First-principles data

compound & symmetry & system & method & remark & highest phonon wavenumber at q = 0 (without LO–TO splitting) [cm⁻¹] \\
\hline
trigonal Li3ScBi2 intermetallic & P-3m1, trigonal & - & SevenNet-0 (machine-learned potential) & without LO-TO splitting & 315 \\
YSb2O4Cl & P4/mmm & - & PBEsol & without LO-TO splitting & 552 \\
BaRu2AsP & I4mm & - & HSE06 & without LO-TO splitting & 373 \\
orthorhombic CH4N2O & P2_12_12, orthorhombic & pressure: 2 GPa & PET-MAD-S 1.6+D3(BJ) (machine-learned potential) & without LO-TO splitting & 3605 \\
monoclinic potassium palladium cadmium chloride K2PdCd2Cl8 & C2/m, monoclinic & - & PBEsol & without LO-TO splitting & 348 \\
rhombohedral yttrium niobium oxide Y6NbO12 & R-3, rhombohedral & - & MACE-MPA-0 (machine-learned potential) & without LO-TO splitting & 708 \\
monoclinic C3H5AuClN & P2_1/m, monoclinic & pressure: 1 GPa & r2SCAN+D3(BJ) & without LO-TO splitting & 3153 \\
cubic scandium lead oxide Sc3PbO & Pm-3m, cubic & - & HSE06 & without LO-TO splitting & 411 \\
orthorhombic Pt3Co7 intermetallic & Amm2, orthorhombic & - & MACE-MPA-0 (machine-learned potential) & without LO-TO splitting & 219 \\
hexagonal C2GeSeTi4 & P-6m2, hexagonal & - & PET-MAD-S 1.6 (machine-learned potential) & without LO-TO splitting & 575 \\
monoclinic C2H4O2SSe & Pc, monoclinic & pressure: 6 GPa & r2SCAN+D3(BJ) & without LO-TO splitting & 3257 \\
monoclinic Al2As2InSb & Cm, monoclinic & - & PET-OMAD-S (machine-learned potential) & without LO-TO splitting & 343 \\
tetragonal Ge4Hf4MoTaZr2 & I4mm, tetragonal & - & r2SCAN & without LO-TO splitting & 264 \\
orthorhombic FeCo4Pt6Cu intermetallic & Pmm2, orthorhombic & - & EAM (force field) & without LO-TO splitting & 243 \\
tetragonal calcium zirconium oxide Ca2ZrO4 & I4/mmm, tetragonal & - & SevenNet-l3i5 (machine-learned potential) & without LO-TO splitting & 632 \\
orthorhombic BeSiN2 & Pna21 & -2.4% uniaxial strain along [010] & PBEsol & without LO-TO splitting & 943 \\
tetragonal BiCa2K2Sb & P4mm, tetragonal & - & PBEsol & without LO-TO splitting & 198 \\
CsInSe3 & Cc & - & PET-OMAD-S (machine-learned potential) & without LO-TO splitting & 268 \\
tetragonal TaPt6Pb intermetallic & P4/mmm, tetragonal & - & PBEsol & without LO-TO splitting & 177 \\
tetragonal In8Al intermetallic & I4/mmm, tetragonal & - & PBEsol & without LO-TO splitting & 144 \\
Sr4ZnO5 & I4/m & - & MACE-MPA-0 (machine-learned potential) & without LO-TO splitting & 385 \\
trigonal Ba2O9SrTiZr2 & P-3m1, trigonal & - & SevenNet-0 (machine-learned potential) & without LO-TO splitting & 783 \\
Ba2NiPtSe6 & P-3m1 & - & PET-OMAD-S (machine-learned potential) & without LO-TO splitting & 241 \\
rhombohedral tin copper silver sulfide Sn3Cu2AgS8 & R-3m, rhombohedral & - & PET-OMat-S (machine-learned potential) & without LO-TO splitting & 337 \\